Simulation summary

## BaSrPdF6 (Aea2, No. 41), at 300 K
r2SCAN results
wavenumber below which modes carry 50% of the heat in a polycrystal with 100 nm grains: 41 1/cm
wavenumber below which modes carry 90% of the heat in a polycrystal with 100 nm grains: 198 1/cm

## TlCuHfS3 (Cmcm, No. 63), at 300 K
r2SCAN results
wavenumber below which modes carry 50% of the heat in a polycrystal with 100 nm grains: 84 1/cm
wavenumber below which modes carry 90% of the heat in a polycrystal with 100 nm grains: 197 1/cm

## Cu2SnSe2S (Cmc21, No. 36), at 300 K
r2SCAN results
wavenumber below which modes carry 50% of the heat in a polycrystal with 100 nm grains: 40 1/cm
wavenumber below which modes carry 90% of the heat in a polycrystal with 100 nm grains: 85 1/cm

## Ga5O7(OH) (P63mc, No. 186), at 300 K
r2SCAN results
wavenumber below which modes carry 50% of the heat in a polycrystal with 100 nm grains: 85 1/cm
wavenumber below which modes carry 90% of the heat in a polycrystal with 100 nm grains: 213 1/cm

## PrTeCl (P4/nmm, No. 129), at 300 K
r2SCAN+rVV10 results
wavenumber below which modes carry 50% of the heat in a polycrystal with 100 nm grains: 79 1/cm
wavenumber below which modes carry 90% of the heat in a polycrystal with 100 nm grains: 193 1/cm

## Sr3GaN3 (P63/m, No. 176), at 600 K
r2SCAN results
wavenumber below which modes carry 50% of the heat in a polycrystal with 100 nm grains: 66 1/cm
wavenumber below which modes carry 90% of the heat in a polycrystal with 100 nm grains: 143 1/cm

## MoO2 (R3m, No. 160), at 300 K
r2SCAN+U+rVV10 results
wavenumber below which modes carry 50% of the heat in a polycrystal with 100 nm grains: 170 1/cm
wavenumber below which modes carry 90% of the heat in a polycrystal with 100 nm grains: 307 1/cm

## Ho2CuGe4O12 (P-1, No. 2), at 600 K
r2SCAN results
wavenumber below which modes carry 50% of the heat in a polycrystal with 100 nm grains: 60 1/cm
wavenumber below which modes carry 90% of the heat in a polycrystal with 100 nm grains: 265 1/cm

## La4SiO8 (Pnma, No. 62), at 300 K
r2SCAN results
wavenumber below which modes carry 50% of the heat in a polycrystal with 100 nm grains: 67 1/cm
wavenumber below which modes carry 90% of the heat in a polycrystal with 100 nm grains: 295 1/cm

## Cu4TiSe4 (I-42m, No. 121), at 300 K
r2SCAN results
wavenumber below which modes carry 50% of the heat in a polycrystal with 100 nm grains: 40 1/cm
wavenumber below which modes carry 90% of the heat in a polycrystal with 100 nm grains: 72 1/cm

## La3MgAlSe7 (P63), at 300 K
r2SCAN+rVV10 results
wavenumber below which modes carry 50% of the heat in a polycrystal with 100 nm grains: 37 1/cm
wavenumber below which modes carry 90% of the heat in a polycrystal with 100 nm grains: 121 1/cm

## CdP4 (P21/c, No. 14), at 300 K
r2SCAN results
wavenumber below which modes carry 50% of the heat in a polycrystal with 100 nm grains: 119 1/cm
wavenumber below which modes carry 90% of the heat in a polycrystal with 100 nm grains: 387 1/cm

## MnSnF6 (R-3, No. 148), at 300 K
r2SCAN+U results
wavenumber below which modes carry 50% of the heat in a polycrystal with 100 nm grains: 58 1/cm
wavenumber below which modes carry 90% of the heat in a polycrystal with 100 nm grains: 175 1/cm

## La2MnGaO6 (P21/c, No. 14), at 300 K
r2SCAN+U results
wavenumber below which modes carry 50% of the heat in a polycrystal with 100 nm grains: 67 1/cm
wavenumber below which modes carry 90% of the heat in a polycrystal with 100 nm grains: 344 1/cm

## La2NHTe (I-4m2, No. 119), at 300 K
r2SCAN results
wavenumber below which modes carry 50% of the heat in a polycrystal with 100 nm grains: 69 1/cm
wavenumber below which modes carry 90% of the heat in a polycrystal with 100 nm grains: 132 1/cm

## MgNi3F8 (R-3m, No. 166), at 300 K
r2SCAN+U+rVV10 results
wavenumber below which modes carry 50% of the heat in a polycrystal with 100 nm grains: 102 1/cm
wavenumber below which modes carry 90% of the heat in a polycrystal with 100 nm grains: 240 1/cm